Compound & Case & Method & Remark & ΔE_v relative to wurtzite (anion alignment) [eV] & ΔE_c relative to wurtzite (anion-aligned) [eV] \\
\hline
In-doped layered hexagonal Al0.83Sc0.17N (2.08% of cation sites, layers held flat) & unstressed, disorder represented by a single Al39Sc8InN48 quasirandom cell & HSE06 on r²SCAN+rVV10 geometries & not checked against measurements & 1.31 & -0.25 \\
rock salt-type AlN:Yb (25% of cations) & unstressed, disorder represented by a single Al36Yb12N48 quasirandom cell & HSE06 on r²SCAN+rVV10 geometries & not checked against measurements; 4f levels left out & 0.89 & -0.46 \\
sphalerite-type GaN with Y occupying 41.7% of the cation sublattice & unstressed, disorder represented by a single Ga28Y20N48 quasirandom cell & HSE06 on r²SCAN+rVV10 geometries & not checked against measurements & 0.08 & -0.06 \\
sphalerite-type GaN with Sc occupying 33.3% of the cation sublattice & unstressed, disorder represented by a single Ga32Sc16N48 quasirandom cell & HSE06 on r²SCAN+rVV10 geometries & not checked against measurements & -0.12 & -0.13 \\
AlN:Mg,Ti (16.7 and 16.7 cat%, respectively), layered hexagonal structure with the layers fixed flat & unstressed, disorder represented by a single Al32Mg8Ti8N48 quasirandom cell & HSE06 on r²SCAN+rVV10 geometries & not checked against measurements & 0.52 & -0.53 \\
layered hexagonal (held flat) Al0.67Sc0.33N with O on 12.5% of the anion sites and compensating vacancies on 4.17% of the cation sites & stress-free, one quasi-random Al30Sc16N42O6 cell & HSE06 on r²SCAN+rVV10 geometries & not checked against measurements & 0.96 & -0.39 \\
rock salt GaN with Gd on 4.17% of the cation sites & stress-free, one quasi-random Ga46Gd2N48 cell & HSE06 on r²SCAN+rVV10 geometries & not checked against measurements; 4f levels left out & 0.28 & -1.23 \\
rock salt Ga0.75Sc0.25N with compensating vacancies on 4.17% of the cation sites and compensating vacancies on 4.17% of the N sites & unstressed, disorder represented by a single Ga34Sc12N46 quasirandom cell & HSE06 on r²SCAN+rVV10 geometries & not checked against measurements & 0.17 & 0.21 \\
Zn+Hf co-substituted rocksalt AlN (cation-site fractions: 8.33% Zn, 8.33% Hf) & unstressed, disorder represented by a single Al40Zn4Hf4N48 quasirandom cell & HSE06 on r²SCAN+rVV10 geometries & not checked against measurements & 0.31 & 0.01 \\
zinc blende ZnO with Ti on 2.08% of the cation sites and compensating vacancies on 2.08% of the cation sites & stress-free, one quasi-random Zn46TiO48 cell & HSE06 on r²SCAN+rVV10 geometries & not checked against measurements & 0.06 & -0.11 \\
zinc-blende-type GaN alloyed with Ca and Hf at cation fractions of 8.33% and 8.33%, respectively & unstressed, disorder represented by a single Ga40Ca4Hf4N48 quasirandom cell & HSE06 on r²SCAN+rVV10 geometries & not checked against measurements & 0.17 & -0.14 \\
sphalerite-type Zn0.67Mg0.33O with Ga occupying 12.5% of the cation sublattice and compensating vacancies occupying 6.25% of it & unstressed, disorder represented by a single Zn23Mg16Ga6O48 quasirandom cell & HSE06 on r²SCAN+rVV10 geometries & not checked against measurements & 0.12 & -0.13 \\
zinc blende Ga0.75Sc0.25N with In on 8.33% of the cation sites & stress-free, one quasi-random Ga32Sc12In4N48 cell & HSE06 on r²SCAN+rVV10 geometries & not checked against measurements & -0.15 & -0.18 \\
zinc-blende-type GaN alloyed with Mg and Hf at cation fractions of 8.33% and 8.33%, respectively & unstressed, disorder represented by a single Ga40Mg4Hf4N48 quasirandom cell & HSE06 on r²SCAN+rVV10 geometries & not checked against measurements & 0.05 & -0.16 \\
rock salt-type GaN:Nd (4.17% of cations) & unstressed, disorder represented by a single Ga46Nd2N48 quasirandom cell & HSE06 on r²SCAN+rVV10 geometries & not checked against measurements; 4f levels left out & 0.29 & -1.20 \\
rock salt-type AlN:Ga (16.7% of cations) & unstressed, disorder represented by a single Al40Ga8N48 quasirandom cell & HSE06 on r²SCAN+rVV10 geometries & not checked against measurements & 0.71 & 0.47 \\
B3 (zinc blende) AlN containing 18.8 at.% substitutional Zn (cation-site basis) and 6.25% compensating V_N (N-site basis) & unstressed, disorder represented by a single Al39Zn9N45 quasirandom cell & HSE06 on r²SCAN+rVV10 geometries & not checked against measurements & -0.08 & 0.02 \\
layered hexagonal (held flat) AlN with Sc on 45.8% of the cation sites & stress-free, one quasi-random Al26Sc22N48 cell & HSE06 on r²SCAN+rVV10 geometries & not checked against measurements & 1.15 & -0.57 \\
zinc-blende-type AlN alloyed with Mg and Si at cation fractions of 8.33% and 8.33%, respectively & unstressed, disorder represented by a single Al40Mg4Si4N48 quasirandom cell & HSE06 on r²SCAN+rVV10 geometries & not checked against measurements & 0.30 & -1.02 \\
zinc blende ZnO with Ca on 25% of the cation sites & stress-free, one quasi-random Zn36Ca12O48 cell & HSE06 on r²SCAN+rVV10 geometries & not checked against measurements & -0.02 & -0.10 \\
zinc-blende-type ZnO alloyed with Li and In at cation fractions of 4.17% and 4.17%, respectively & unstressed, disorder represented by a single Zn44Li2In2O48 quasirandom cell & HSE06 on r²SCAN+rVV10 geometries & not checked against measurements & 0.12 & -0.18 \\
h-BN-like AlN constrained to flat layers with 8.33% cation-site B forming continuous columns along [0001] & unstrained Al44B4N48 supercell & HSE06 on r²SCAN+rVV10 geometries & not checked against measurements & 1.67 & 0.02 \\
zinc blende ZnO with Mg on 25% of the cation sites & stress-free, one quasi-random Zn36Mg12O48 cell & HSE06 on r²SCAN+rVV10 geometries & not checked against measurements & 0.03 & -0.12 \\
Si-doped rocksalt GaN with Si on 12.5% of cation sites and charge-compensating cation vacancies on 4.17% & unstressed, disorder represented by a single Ga40Si6N48 quasirandom cell & HSE06 on r²SCAN+rVV10 geometries & not checked against measurements & -0.74 & -1.10 \\